First-principles data

r2SCAN meta-GGA run on B20 cobalt monogermanide (space group P213, no. 198) finished: volume = 12.1 Å³/atom
r2SCAN meta-GGA run on Nb3Zr2Ge4 (space group P21/c, no. 14) finished: volume = 17.6 Å³/atom
r²SCAN+rVV10 run on CaGaSb (space group Pnma) finished: volume = 27.7 Å³/atom
r2SCAN meta-GGA run on ZrCuSi (space group P4/nmm) finished: volume = 15.6 Å³/atom
r²SCAN+rVV10 run on AmLiCs2Br6 (space group Fm-3m, no. 225) finished: volume = 33.9 Å³/atom
r2SCAN meta-GGA run on Zn10MgSc (space group Pmmm, no. 47) finished: volume = 15.7 Å³/atom
r2SCAN meta-GGA run on Cu2RuTa (space group I4/mmm, no. 139) finished: volume = 13.5 Å³/atom
r2SCAN meta-GGA run on Ag2Mg2Ca (space group I4/mmm, no. 139) finished: volume = 23.3 Å³/atom
r2SCAN meta-GGA run on BiSn3Pd4Ba2 (space group P-4m2, no. 115) finished: volume = 25.1 Å³/atom
r2SCAN meta-GGA run on Zn4Mg4La5 (space group I4/m, no. 87) finished: volume = 26.4 Å³/atom
r²SCAN+rVV10 run on Na2PHS4 (space group Pmn21) finished: volume = 22.8 Å³/atom
r2SCAN meta-GGA run on NiZnBi (space group P21/m) finished: volume = 18.1 Å³/atom